DFT results

Fe2Ge3 in Pcca | DFT (r2SCAN) | volume per atom: 14.0 Å³/atom
Li2TlInS4 in I-4 | DFT (r2SCAN) | average Bader charge of Li: 0.89 e | average Bader charge of Tl: 0.96 e | average Bader charge of In: 1.35 e | average Bader charge of S: -1.02 e
MgZn5 in Cmmm | DFT (r2SCAN) | λ_dip (reflectance): 490 nm | R at the reflectance dip: 75 %
HfZr2TaN in P4/mmm | DFT (r2SCAN) | ε″ (interband, 3 eV): 15 | ε″ (interband, 5 eV): 7.3
YMn3B2 in P6/mmm | DFT (r2SCAN) | shortest Mn–B distance: 2.17 Å | shortest Y–B distance: 3.02 Å
rock-salt RuH | DFT (r2SCAN) | DOS at EF: 0.54 per eV per atom
C13H13F2NO5 in P-1 | r2SCAN+rVV10 | hole effective mass mh* at 9° from the b* axis: 7.6 m₀ | mh* (6° from a): 10 m₀
Zr4Ti2In3C3 in C2/c | DFT (r2SCAN) | calculated band gap Eg: 0.00 eV
RbBi3O4Br2 in Amm2 | r2SCAN shifted to the HSE06 gap | RI (long-wavelength limit): 2.16 | electronic dielectric constant: 4.68 | optical constant n at 589 nm: 2.25 | long-wavelength refractive-index anisotropy: 0.147 | refractive-index anisotropy at 589 nm: 0.170 | Abbe value: 18
InHTe in C2/m | hybrid DFT (HSE06) | calculated direct gap Eg^dir: 2.09 eV | calculated band-gap energy (incl. SOC): 1.78 eV | calculated minimum direct band gap with spin-orbit coupling: 1.93 eV
CaYAuZn in F-43m | DFT (r2SCAN) | Y 4d PDOS per atom integrated over occupied states: 2.5 | band center ε_4d − EF of occupied Y states: -1.94 eV | Au 5d PDOS per atom integrated over occupied states: 9.7 | band center ε_5d − EF of occupied Au states: -4.79 eV | Zn 3d PDOS per atom integrated over occupied states: 10 | band center ε_3d − EF of occupied Zn states: -7.30 eV
Y3Ni19B10 in C2/m | DFT (r2SCAN) | mean atoms-in-molecules (AIM) basin volume for Y: 13.1 Å^3 | mean atoms-in-molecules (AIM) basin volume for Ni: 10.9 Å^3 | mean atoms-in-molecules (AIM) basin volume for B: 7.9 Å^3
FrY3F10 in Fm-3m | r2SCAN shifted to the HSE06 gap + spin-orbit coupling | direct absorption edge (α = 10 μm⁻¹): 9.96 eV | α_dir(589 nm): 0.00 per μm | ideal solar conversion efficiency of a 0.5 micron thick PV cell without phonon-assisted absorption: 0.0 %
CoNi2Pt in Pmm2 | DFT (r2SCAN) | intensity reflection coefficient at 450 nm: 67 % | intensity reflection coefficient at 550 nm: 68 % | intensity reflection coefficient at 633 nm: 68 % | intensity reflection coefficient at 650 nm: 68 %
TaCr2Si6 in C222 | DFT (r2SCAN) | average Bader charge of Ta: 0.80 e | average Bader charge of Cr: 0.53 e | average Bader charge of Si: -0.31 e
FePd9Sb2 in P4/mmm | DFT (r2SCAN) | magnitude of ms(Fe) with SOC: 3.63 μB | total spin magnetic moment with spin-orbit coupling: 4.45 μB per formula unit
Mo3Mn8Ir in P3m1 | DFT (r2SCAN) | ρλ product along the least favorable axis: 56.5 ×10⁻¹⁶ Ω m²
KNa2Ag2Br5 in C2/m | hybrid DFT (HSE06) | calculated direct gap Eg^dir: 3.69 eV | calculated band-gap energy (incl. SOC): 3.58 eV
FrSr2AtO6 in R3 | DFT (r2SCAN) | At 6p PDOS per atom integrated over occupied states: 1.5 | normalized first moment of the occupied At 6p projected density of states about the VBM: -4.74 eV | O 2p PDOS per atom integrated over occupied states: 5.1 | normalized first moment of the occupied O 2p projected density of states about the VBM: -1.41 eV
Pd3CuZn6 in P2_1/m | DFT (r2SCAN) | DOS at EF: 0.29 per eV per atom
Na2Sc2RuO6 in C2/m | DFT (r2SCAN) | calculated direct gap Eg^dir: 0.75 eV
NaBaNdSi3O9 in P2_12_12_1 | DFT (r2SCAN) | shortest Si–O distance: 1.59 Å | shortest Na–O distance: 2.31 Å | shortest Nd–O distance: 2.35 Å | shortest Ba–O distance: 2.70 Å
Fr2AuAsCl6 in Fm-3m | r2SCAN+rVV10 | normalized first moment of the occupied Cl 3p projected density of states about the VBM: -3.51 eV
KCoScCl6 in C2 | r2SCAN+U+rVV10 | n-type DOS effective mass: 10 m₀ | effective density of states in the conduction band at 300 K: 8.2e+20 cm⁻³ | ΔE to next CB (same spin): 0.49 eV | separation between Ec↑ and Ec↓: 0.61 eV | hole eff. mass: 7.2 m₀ | mh* (DOS): 5.9 m₀